Calculated properties

Ta3Tl (space group P4/mmm, no. 123), pressurized to 3 GPa / r2SCAN+rVV10+SOC / density of states within about 0.2 eV of the Fermi level 0.493 states/eV per atom / mean Fermi velocity 3.767 10⁵ m/s
Ca2NiPd (space group Fm-3m, no. 225), constrained to the Ca2PtPd lattice / PBEsol / density of states within about 0.2 eV of the Fermi level 0.431 states/eV per atom
LaCu2Zn2 (space group I4/mmm, no. 139), under biaxial strain of +3% in the (110) plane / AM05 / density of states within about 0.2 eV of the Fermi level 0.611 states/eV per atom / energy relative to the unstrained cell 4.812 meV/atom / mean in-plane stress, positive in tension 1.630 GPa
YRhPtPd (space group Pmmm) / optB88-vdW / density of states within about 0.2 eV of the Fermi level 1.114 states/eV per atom / mean Fermi velocity 3.186 10⁵ m/s
Ca3Y (space group Pm-3m, no. 221) / PBEsol / density of states within about 0.2 eV of the Fermi level 2.068 states/eV per atom / mean Fermi velocity 1.948 10⁵ m/s / Drude plasma energy (mean over directions) 3.117 eV / resistivity times mean free path, ρλ (mean over directions) 14.46 10⁻¹⁶ Ω m²
Ti2Sn (space group I4/mmm, no. 139), constrained to the Hf2Sn lattice / HISS / density of states within about 0.2 eV of the Fermi level 1.038 states/eV per atom / mean Fermi velocity 1.936 10⁵ m/s
IrCo4 (space group R-3m, no. 166) / LDA / density of states within about 0.2 eV of the Fermi level 1.466 states/eV per atom / spin polarisation near the Fermi level -33.05 % / largest spin moment on one atom 1.633 μB
LaPtAsO (space group P4/nmm, no. 129) / vdW-DF-C09 / density of states within about 0.2 eV of the Fermi level 0.375 states/eV per atom
Nb4ZnSiC2 (space group P-6m2) / PBEsol / density of states within about 0.2 eV of the Fermi level 0.437 states/eV per atom / shear modulus (Hill average) 95.23 GPa / Young's modulus (Hill average) 244.8 GPa / elastic constant C11 303.9 GPa / elastic constant C12 126.8 GPa / elastic constant C13 148.6 GPa
Pd5Zn (space group Cmmm) / r2SCAN / density of states within about 0.2 eV of the Fermi level 0.994 states/eV per atom
V5Ni (space group P2/m, no. 10), under biaxial strain of +0.5% in the (001) plane / BEEF-vdW / density of states within about 0.2 eV of the Fermi level 1.321 states/eV per atom / energy relative to the unstrained cell 0.476 meV/atom / mean in-plane stress, positive in tension 1.204 GPa
Pt4Pd3Si (space group I4/mmm, no. 139), +3.38% [110]/[001] shear strain / PBEsol / density of states within about 0.2 eV of the Fermi level 0.985 states/eV per atom / energy relative to the unstrained cell 4.512 meV/atom / shear stress 3.004 GPa
BaNiZnAs2 (space group I-4m2) / LDA / density of states within about 0.2 eV of the Fermi level 0.597 states/eV per atom
Ta3W (space group Pm-3n, no. 223) / BLYP / density of states within about 0.2 eV of the Fermi level 1.221 states/eV per atom
Pt2Se3Te (space group P3m1, no. 156), +2% [1-100] uniaxial strain, lateral dimensions fixed / rVV10 / density of states within about 0.2 eV of the Fermi level 0.328 states/eV per atom / energy relative to the unstrained cell 4.175 meV/atom / uniaxial stress, positive in tension 2.885 GPa
SnReS4 (space group Cm, no. 8) / SCAN+rVV10 / density of states within about 0.2 eV of the Fermi level 0.156 states/eV per atom
Sc3S2 (space group R-3m, no. 166) / HSE06 / density of states within about 0.2 eV of the Fermi level 0.567 states/eV per atom
Sc4In2CN (space group P-3m1) / LDA (VWN) / density of states within about 0.2 eV of the Fermi level 0.564 states/eV per atom
Y4In3GaSe2 (space group Pm, no. 6), under uniaxial strain of +0.8% in the [010] direction / r2SCAN / density of states within about 0.2 eV of the Fermi level 0.214 states/eV per atom / energy relative to the unstrained cell 0.506 meV/atom / uniaxial stress, positive in tension 0.806 GPa
Sn2SSeTe2 (space group P3m1, no. 156), under biaxial strain of -1% in the (0001) plane / HSE06+D3(BJ) / density of states within about 0.2 eV of the Fermi level 0.126 states/eV per atom / energy relative to the unstrained cell 1.970 meV/atom / mean in-plane stress, positive in tension -1.186 GPa
Sc2GaAl (space group Pmma, no. 51) / MS2 / density of states within about 0.2 eV of the Fermi level 0.417 states/eV per atom
SrGa5 (space group P6/mmm, no. 191) / PBEsol / density of states within about 0.2 eV of the Fermi level 0.412 states/eV per atom / shear modulus (Hill average) 20.09 GPa / Young's modulus (Hill average) 53.00 GPa / elastic constant C11 81.39 GPa / elastic constant C12 59.56 GPa / elastic constant C13 21.61 GPa
Ti3N (space group Cmmm, no. 65) / PBEsol / density of states within about 0.2 eV of the Fermi level 0.616 states/eV per atom / mean Fermi velocity 2.834 10⁵ m/s / shear modulus (Hill average) 66.70 GPa / Young's modulus (Hill average) 174.0 GPa / Drude plasma energy (mean over directions) 3.454 eV / resistivity times mean free path, ρλ (mean over directions) 14.88 10⁻¹⁶ Ω m²
YSn (space group Cmcm, no. 63) / LDA / density of states within about 0.2 eV of the Fermi level 0.578 states/eV per atom / mean Fermi velocity 4.376 10⁵ m/s